| Compound | Space group | System | Theory | Remark | Result |
|---|---|---|---|---|---|
| SnCoCl<sub>6</sub> | R-3 | - | PBEsol | - | density 3.667 g/cm3; average nearest-neighbour interatomic distance 2.389 angstrom; unit-cell edge length a 6.107 angstrom; c-axis length 16.42 angstrom; average distance from Cl to its 2 nearest neighbors 2.430 angstrom |
| In<sub>4</sub>TlRb<sub>3</sub>Se<sub>4</sub> | Cm | - | PBEsol | - | ΔE<sub>f</sub> -0.66 eV atom⁻¹ |
| InGa5As6 | P31m | +1.5% uniaxial strain along [11-20] | HSE06 | without LO-TO splitting | highest phonon wavenumber at q = 0 (without LO–TO splitting) 268 cm^-1 |
| In<sub>2</sub>YS<sub>3</sub> | P-3m1 | - | PET-OMat-S (machine-learned potential) | - | volume 25.2 Å3/atom |
| In<sub>3</sub>AuNi<sub>4</sub> | P4/mmm | - | PBEsol | without LO-TO splitting | highest phonon wavenumber at q = 0 (without LO–TO splitting) 215 cm^-1 |
| MgTiRuIr | F-43m | - | PBEsol+DMFT | - | largest long-lived d-shell local moment in the paramagnetic state 0.065 μ_B; maximum equal-time d-shell moment 1.545 μ_B; quasiparticle mass renormalization 1.097 |
| Bi<sub>2</sub>Mg<sub>2</sub>Ca | P-3m1 | - | DSH | - | calculated VBM–CBM gap 1.03 eV |
| AlInLi<sub>2</sub>SeS<sub>3</sub> | P1 | -0.8% equibiaxial strain in (001) | M08-HX | - | calculated VBM–CBM gap 5.97 eV |
| Al<sub>2</sub>ZnTa | I4/mmm | - | PBEsol | - | density of states N(E) averaged over approximately E<sub>F</sub> ± 0.2 eV 0.402 states/eV per atom; ⟨v<sub>F</sub>⟩ 4.786 10⁵ m/s; shear modulus (VRH average) 90.55 GPa; VRH Young's modulus 223.5 GPa; c<sub>11</sub> 214.8 GPa; c<sub>12</sub> 142.1 GPa |
| SrMgNH | R3m | - | r²SCAN-L | - | volume 15.1 Å3/atom |
| SrZn2O3 | Immm | - | AK13 | - | average electronic part of the relative permittivity 3.899; polarization-averaged long-wavelength refractive index 1.975 |
| Y2NiMg | P4/mmm | - | PBEsol | - | c<sub>33</sub> 60.99 GPa; c<sub>44</sub> 34.00 GPa; polarization-averaged intraband plasma energy 4.036 eV; in-plane Drude plasma frequency 4.354 eV; intraband plasma energy for polarisation parallel to the c axis 3.307 eV; direction-averaged resistivity scaling figure of merit (ρ<sub>0λ</sub>) 14.29 10⁻¹⁶ Ω m² |
| SnCuIr<sub>2</sub> | Fm-3m | - | r²SCAN | - | density of states N(E) averaged over approximately E<sub>F</sub> ± 0.2 eV 0.318 states/eV per atom; ⟨v<sub>F</sub>⟩ 7.277 10⁵ m/s |
| CaCuSi2 | P63/mmc | - | r²SCAN | - | phonon contribution to the basal-plane electrical resistivity at 300 K 21.22 μΩ·cm; phonon-limited resistivity along the c axis at 300 K 23.57 μΩ·cm; λ<sub>ep</sub> 0.399; electron mean free path at 300 K 9.025 nm |
| GePb<sub>2</sub>Te<sub>3</sub> | P-3m1 | - | LDA | - | volume 29.7 Å3/atom |
| CaAuZn2Sn | I4mm | - | PET-MAD-S 1.6 (machine-learned potential) | without LO-TO splitting | highest phonon wavenumber at q = 0 (without LO–TO splitting) 168 cm^-1 |
| HfGe<sub>2</sub> | P6<sub>2</sub>22 | - | r²SCAN-L | - | density of states N(E) averaged over approximately E<sub>F</sub> ± 0.2 eV 0.367 states/eV per atom |
| Ga3AlN2As2 | Fmm2 | - | r²SCAN | - | ΔE<sub>f</sub> -0.34 eV atom⁻¹ |
| CoRuV<sub>6</sub> | Pm-3 | - | PET-OMat-S (machine-learned potential) | - | B<sub>0</sub> 211 GPa |
| TlPO<sub>4</sub> | I-4 | - | optB86b-vdW | - | calculated smallest direct gap 2.695 eV |
| Ir<sub>2</sub>VW | P4/mmm | - | PBEsol | - | Θ<sub>D</sub> (elastic) 414.8 K |
| Mg<sub>2</sub>Ge<sub>2</sub>P<sub>3</sub>Sb | C2 | - | r²SCAN | - | calculated VBM–CBM gap 1.32 eV |
| ZnMg<sub>3</sub>O<sub>4</sub> | Pmm2 | - | r²SCAN | - | volume 11.0 Å3/atom |
| Hg4SSeTe2 | Amm2 | - | Stillinger-Weber (force field) | - | shear modulus (VRH average) 16.36 GPa; VRH Young's modulus 44.15 GPa; Hill-averaged Poisson ratio 0.349; longitudinal acoustic velocity (polycrystalline average) 2.954 km/s; speed of sound (shear waves, polycrystal) 1.421 km/s; Θ<sub>D</sub> (elastic) 153.2 K |
| Ga<sub>3</sub>Pb<sub>3</sub>Ge<sub>2</sub>SbO<sub>14</sub> | P321 | - | HSE06 | - | density 6.858 g/cm3; average nearest-neighbour interatomic distance 1.893 angstrom; unit-cell edge length a 8.488 angstrom; c-axis length 5.130 angstrom; average distance from the Pb site to its 8 nearest neighbors 2.712 angstrom |
| GaIr<sub>2</sub>Mg | P4/mmm | - | r²SCAN | - | calculated VBM–CBM gap 0.00 eV |
| Al<sub>3</sub>InB<sub>2</sub>As<sub>6</sub> | P3m1 | at the lattice parameters of InAl<sub>3</sub>B<sub>2</sub>P<sub>6</sub> | r²SCAN+D4 | - | density of states N(E) averaged over approximately E<sub>F</sub> ± 0.4 eV 0.068 states/eV per atom |
| CaHe<sub>2</sub>TiF<sub>6</sub> | Fm-3m | at the lattice parameters of CaHe<sub>2</sub>ZrF<sub>6</sub> | PBEsol | - | minimum optical phonon frequency ω<sub>min</sub> at the Γ point (imaginary modes negative) 92.74 cm^-1; average electronic part of the relative permittivity 2.119; polarization-averaged long-wavelength refractive index 1.456; refractive index difference n<sub>e</sub> − n<sub>o</sub> 0.000 |
| Sn<sub>2</sub>Pb<sub>2</sub>Te<sub>3</sub>Se | Cm | - | PBEsol | - | B<sub>0</sub> 47 GPa |
| Al<sub>5</sub>Ag | Pmmm | - | MACE-MPA-0 (machine-learned potential) | without LO-TO splitting | highest phonon wavenumber at q = 0 (without LO–TO splitting) 254 cm^-1 |
| AgYSeS | P3m1 | +1% equibiaxial strain in (0001), other strain components zero | r²SCAN | - | E<sub>strained</sub> − E<sub>unstrained</sub> 2.166 meV per atom; average in-plane stress (σ<sub>xx</sub> + σ<sub>yy</sub>)/2 (tensile > 0) 1.372 GPa |
| HgZnSSe | Cc | - | Stillinger-Weber (force field) | - | volume 23.9 Å3/atom |